Calculated properties

When the (001) surface plane of CrB-type ScSi (thickness t = 12.7 Å) is calculated with DFT (PBEsol), the work function Φ is 3.74 eV.
When the (010) surface plane of In₅NP₃As (Imm2) (thickness t = 8.2 Å) is calculated with r2SCAN meta-GGA, the calculated energy gap is 0.58 eV.
When the (100) surface plane of Al₂CuCo (Pmn2₁) (thickness t = 6.2 Å) is calculated with DFT-LDA, the calculated energy gap is 0.00 eV.
When a neutral In vacancy in In2AsSb (R-3m) (28-atom cell) is calculated with DFT (PBE), the mean radial displacement of the defect's first coordination shell (positive outward) is -0.255 angstrom and the maximum change in position of a host atom is 0.746 angstrom.
When the (100) surface plane of tetragonal HfO₂ (thickness t = 5.4 Å) is calculated with DFT-LDA (remark: doubtful: it includes the strain energy of another functional's geometry), the specific surface energy is 2.27 J m⁻².
When the (010) surface plane of ordered Sc₀.₅Al₀.₅N (Pmmn) (thickness t = 6.5 Å) is calculated with HSE06 hybrid DFT, the calculated energy gap is 2.47 eV.
When alumotantite (TaAlO₄) is calculated with MACE-MPA-0 (machine-learned potential), the formation energy is -3.10 eV per atom.
When the (112̄0) surface plane of 2H-Ge (d_slab = 4.1 Å, hydrogen termination) is calculated with DFT (PBE), the calculated energy gap is 2.65 eV.
We ran r2SCAN meta-GGA on a neutral P-on-In antisite in CuAu-ordered InGaP2 (P-4m2) (32-atom cell, from the pure elements) (remark: doubtful: it includes the strain energy of another functional's geometry) and found that its E_form is 2.76 eV.
We ran r2SCAN meta-GGA on a neutral Li interstitial in cotunnite-type SrH2 (Pnma) (24-atom cell, H-rich) and found that its E_form is 1.86 eV.
We ran r2SCAN meta-GGA on the (11-20) surface of AlB2-type YB2 (P6/mmm) (11.5 Å film) and found that its density of states within about 0.2 eV of the Fermi energy is 0.347 states/eV per atom.
When GeSiN₂O (Cm) is calculated with DFT (PBE), the lattice parameter along the a axis is 5.674 angstrom, the b is 9.167 angstrom, the c lattice constant is 5.034 angstrom, the ρ is 3.672 g cm⁻³, the average nearest-neighbour interatomic distance is 1.721 angstrom and the β (conventional cell) is 90.52 deg.
We ran HSE06@PBE on the (100) surface plane of CsCNS (Pnma) (thickness t = 11.9 Å) and found that its ionisation energy is 6.26 eV.
We ran SevenNet-l3i5 (machine-learned potential) on InSc₅N₆ (C2/m) and found that its lowest optical-branch frequency at the BZ center (negative for an imaginary mode) is 124.9 cm^-1.
When an isolated sheet of SnSSe (Cm) (layer count 2) is calculated with vdW-DF-C09 (remark: doubtful), the ionisation energy is 6.15 eV.
We ran PET-OMat-S (machine-learned potential) on Ga_Ir[0] in CsCl-type GaIr (32-atom supercell, Ir-rich conditions) and found that its E_form is 2.55 eV.